First-principles data

[RPBE//rev-vdW-DF2] elementary step N2H4* → NH2NH* + H* on CO-covered Ir(111) with 7.8 preadsorbed CO per nm², cell cross-section 1.03 nm^2 (remark: not checked against measurements; the layer rearranges into a higher form than its reference, and a lower one may exist): reaction energy at infinite separation of the adsorbed species = -0.01 eV
[optB88-vdW//rev-vdW-DF2] step Zr(CH3)F3* + H* -> ZrF3* + CH4* over Al-terminated D0₂₃ ZrAl3(110) (remark: this method puts whole depositions too far uphill): reaction energy at infinite separation of the adsorbed species = 0.46 eV
[RPBE//r2SCAN+rVV10] θ-TaN(0001), with a full layer of NH in the places of the next N, reaction N-H* + InMe3 → N-InMe2* + CH4 (first ligand exchange), periodic surface cell, 0.89 nm² (remark: not checked against measurements; a structure isn't fully relaxed; its electronic state is in doubt): energy of the adsorbed products relative to the separated reactants, before desorption = -0.07 eV, desorption energy of the gas-phase product = -0.15 eV
[r2SCAN+rVV10//rev-vdW-DF2] elementary step CH3OH* → CH2OH* + H* on CO-covered Mo(110) with 7.1 preadsorbed CO per nm², cell cross-section 1.12 nm^2 (remark: not checked against measurements): reaction energy at infinite separation of the adsorbed species = -0.15 eV